NiAs2, slab cut parallel to the (001) plane, about 9 Å thick, with Pd for the outermost Ni | DFT (PBEsol) | near-Fermi-level density of states (DOS, window half-width ≈ 0.2 eV) 0.503 states/eV per atom
HgTl2C2 [P-3m1, #164], Au replacing Hg, 25% Au | DFT (LDA) | near-Fermi-level density of states (DOS, window half-width ≈ 0.4 eV) 0.479 states/eV per atom
In5N4As [Imm2] | DFT (PBE) | calculated bandgap energy 0.0 eV
Hf2CO [R-3m, #166] | DFT (PBE) (remark: doubtful: it includes the strain energy of another functional's geometry) | enthalpy of formation -1.8 eV atom⁻¹
CoNi2Si6 (001) [Immm, #71], 17.0 Å film | DFT (PBE) | near-Fermi-level density of states (DOS, window half-width ≈ 0.2 eV) 0.164 states/eV per atom
Sn3GeSe8 [P-3m1], Bi substituting for Sn (site 1 of 2), 1 in 9 | PET-OMat-S+D3(BJ) (machine-learned potential) | substitution energy 0.8 eV
CoPdGe2 [Pmn21, #31] | DFT (PBEsol) | near-Fermi-level density of states (DOS, window half-width ≈ 0.2 eV) 0.370 states/eV per atom
Ti3Co3Ge2Si [P3, #143], neutral Ge monovacancy (next to 6 Co and 3 Ti), 27-atom cell, from the pure elements | DFT (PBEsol) | defect formation enthalpy ΔHf 2.8 eV
alpha-LiAlO2 (11-20), 5.6 Å film | SevenNet-0+D3(BJ) (machine-learned potential) | surface energy per unit area 2.3 J m⁻²
Na2Sr2CS [P-6], As substituting for S (site 2 of 3), 1 in 6 | DFT (PBEsol) (remark: doubtful) | cell spin magnetic moment 0.997 Bohr magnetons
Si4C [I-4m2, #119], Sb replacing Si (site 5 of 5), 12.5% Sb | DFT (PBEsol) | near-Fermi-level density of states (DOS, window half-width ≈ 0.4 eV) 0.219 states/eV per atom
LiSb [P4/mmm, #123], Au replacing Li, 1 in 16 | rev-vdW-DF2 (remark: doubtful) | near-Fermi-level density of states (DOS, window half-width ≈ 0.4 eV) 0.356 states/eV per atom
trigonal Mg3Bi2 | PET-OMat-S (machine-learned potential) | mean atomic volume 29 Å³ per atom
ordered CGe0.5Si2.5 (010) [Cm, #8], 10.6 Å film | DFT (PBE) | surface energy per unit area 0.9 J m⁻²
In3Ga3Se4Te2 [Cm, #8], 2D sheet, 1 layer | PBE+D3(BJ) | directionally averaged hole effective mass (harmonic mean) 1.944 m_0
Si4GeC3 [P-43m, #215] | DFT (PBEsol) (remark: doubtful) | near-Fermi-level density of states (DOS, window half-width ≈ 0.4 eV) 0.119 states/eV per atom